Calculated properties

DFT (LDA) gives Ga3PSb2 in P3m1 a DOS within ~0.4 eV of EF of 0.059 states/eV per atom.
DFT (r2SCAN) predicts that a neutral Lu monovacancy (VLu) in KLuO2 (potassium lutetium oxide) in R-3m (28 atoms per supercell) has an average outward relaxation of the first-neighbor shell around the defect of 0.320 Å and a maximum host-atom displacement of 0.326 Å.